Computed values

Formula; System; Theory; Remark; Result
amorphous HfO2 with a surface OH density of 6.7 nm⁻²; "N atom (in C8H25N4Zr; bonded to H, 2 C and Zr; donating an H bond to O) of reacted Zr(NMe2)4 (turned into C8H25N4Zr (with H from the slab, on Hf and O)), coverage 0.84 per nm²"; PBEsol ΔSCF on r2SCAN+rVV10 geometries; "not checked against measurements; one small patch, and a learned potential made the glass; other products may be lower"; N 1s core-electron binding energy shift (ΔCEBE) from N attached to 2 C and one Zr in gaseous Zr(N(CH3)2)4 1.29 eV
beta-trisilicon tetranitride; arsenic-on-silicon substitution, charge +1, atom: N with 2 Si at 1.76 Å and 1 As at 1.78 Å, 1.8 Å from the defect; HSE06 ΔSCF on r2SCAN geometries; such values missed their lab check; "nitrogen 1s core-electron binding energy minus its value at the same site in the defect-free lattice 1.34 eV; N 1s core-level shift with respect to the site-averaged pristine bulk value 1.44 eV"